First-principles data

| compound | space group | functional | λ at the reflectance dip [nm] | R at the reflectance dip [%] |
|---|---|---|---|---|
| HfPd3Au2 | Cmmm | DFT-r2SCAN | 400 | 50 |
| orthorhombic V4Mn3Ni | Pmmm | DFT-r2SCAN | 510 | 48 |
| hexagonal La3IrAl3Sn2 | P-62m | DFT-r2SCAN | 490 | 49 |
| orthorhombic Mg6PtAu2 | Immm | DFT-r2SCAN | 550 | 75 |
| monoclinic Y2Mg3Ni2 | C2/m | DFT-r2SCAN | 550 | 53 |
| tetragonal SrAg2InSe4 | I-42m | r2SCAN+rVV10 | 420 | 26 |
| trigonal YMgRh2Si2 | P-3m1 | DFT-r2SCAN | 630 | 43 |
| trigonal ZrTa3V8 | P3m1 | DFT-r2SCAN | 700 | 61 |
| InSn4 | Immm | DFT-r2SCAN | 720 | 81 |
| SrCaAu4 | P6/mmm | DFT-r2SCAN | 400 | 34 |
| rhombohedral Mg2IrZn3 | R-3m | DFT-r2SCAN | 400 | 48 |
| orthorhombic Y2In3Sn | Pmm2 | DFT-r2SCAN | 420 | 56 |
| tetragonal YPdZnGe2 | I-4m2 | DFT-r2SCAN | 520 | 44 |
| orthorhombic Mg3Cu4Ge4 | Immm | DFT-r2SCAN | 490 | 46 |
| tetragonal YTiZn2 | P4/mmm | DFT-r2SCAN | 440 | 43 |
| orthorhombic La4Pt3Cu | Pmm2 | DFT-r2SCAN | 500 | 40 |
| NiMnSe2 | P4/mmm | r2SCAN+rVV10 | 410 | 31 |
| monoclinic La4GeAs2Se | P2/m | r2SCAN+rVV10 | 550 | 29 |
| IrGe2 | Cmce | DFT-r2SCAN | 440 | 41 |
| PbTa3S6 | P63/mcm | DFT-r2SCAN | 520 | 30 |
| hexagonal Zr6GaSn2 | P-62m | DFT-r2SCAN | 530 | 38 |
| rhombohedral ordered Mg0.75Zn0.25Rh | R-3m | DFT-r2SCAN | 500 | 48 |
| orthorhombic Y3MgRhPt2Zn2 | Amm2 | DFT-r2SCAN | 520 | 42 |
| cubic Ta15W | Pm-3m | DFT-r2SCAN | 560 | 37 |
| orthorhombic Y2ScRu3 | Cmmm | DFT-r2SCAN | 420 | 35 |
| orthorhombic Ca3Bi2O | Cmcm | r2SCAN+rVV10 | 460 | 25 |
| orthorhombic Hf4Ru3Pd | Pmmm | DFT-r2SCAN | 440 | 42 |
| tetragonal La2Pt3AgAs4 | P-4m2 | DFT-r2SCAN | 650 | 42 |
| ScMg2Ru | P4mm | DFT-r2SCAN | 570 | 46 |
| Sc2Rh4GaSn | R-3m | DFT-r2SCAN | 510 | 39 |
| Hf2NiPtCu2Al2 | P-4m2 | DFT-r2SCAN | 520 | 39 |
| tetragonal BaTa2As2 | I4/mmm | DFT-r2SCAN | 570 | 32 |